{"compound": "Cu3Mg2Os(02-21) surface", "space_group": "R-3m, #166", "method": "r²SCAN", "surface energy [J/m2]": 1.62}
{"compound": "FeLi24Nb7O32", "space_group": "R3m, #160", "method": "HSEsol", "volume [Å³/atom]": 8.9}
{"compound": "Ru3Os", "space_group": "P63/mmc", "method": "r²SCAN", "mean energy of a set of vacancies [eV]": 2.95}
{"compound": "AlPtZr(11-21) surface", "space_group": "P-62m, #189", "method": "r²SCAN", "adsorption energy of F by r2SCAN [eV]": -2.479}
{"compound": "HAsO2", "space_group": "Pna21", "method": "HSE06", "computed least direct gap [eV]": 5.45, "computed band gap with spin-orbit coupling [eV]": 5.40, "density [g/cm³]": 2.57, "energy above competing phases [meV/atom]": 17}
{"compound": "CuGeY2", "space_group": "Amm2, #38", "method": "r²SCAN", "energy of formation [eV/atom]": -0.66}
{"compound": "CGeTa3", "space_group": "Cmcm, #63", "method": "r²SCAN", "net moment [μB/atom]": 0.00}
{"compound": "full-Heusler MnRu2Sn", "method": "r²SCAN", "net moment [μB/atom]": 0.00}
{"compound": "Ir3Ni4", "space_group": "I4/mmm, #139", "method": "r²SCAN", "remark": "the magnetic order is undecided", "largest atomic moment [μB]": 0.87, "magnetisation [T]": 0.00, "size of the spin polarisation at Fermi level [%]": 0.00, "lead of parallel spins over the best other order [meV per magnetic atom]": -4}
{"compound": "TaNiAl", "space_group": "F-43m", "method": "r²SCAN", "volume [Å³/atom]": 15.7}
{"compound": "WGe2 (tungsten digermanide)", "space_group": "I4/mmm, #139", "system": "(001) slab", "method": "RPBE", "adsorption energy of O by RPBE [eV]": 0.69, "adsorption energy of CO by RPBE [eV]": -0.49, "adsorption energy of O less that of CO by RPBE [eV]": 1.18}
{"compound": "InNi6Te2", "space_group": "I4mm, #107", "method": "r2SCAN+rVV10", "shear modulus [GPa]": 55, "Young's modulus [GPa]": 144}